First-principles data

crystal & symmetry & case & theory & remark & result \\
\hline
Y2Pt4Al3Ge & P-4m2 & neutral Ge interstitial, 30-atom cell, from the pure elements & DFT (r2SCAN) & - & formation enthalpy 2.65 eV \\
triclinic AlIn$_{2}$Se$_{3}$ & No. 1 & 2D sheet, 2 layers thick & HSE06+D3 & - & VBM depth below vacuum 6.21 eV \\
tetragonal AlPt$_{5}$P & No. 123 & - & mBEEF & - & N(E) within ~0.4 eV of E$_{F}$ 0.186 states/eV per atom \\
MoCo5 & P-62m & (10-10) surface, 11.3 Å film & vdW-DF2 & doubtful: it includes the strain energy of another functional's geometry & γ$_{surf}$ 2.19 J m-2 \\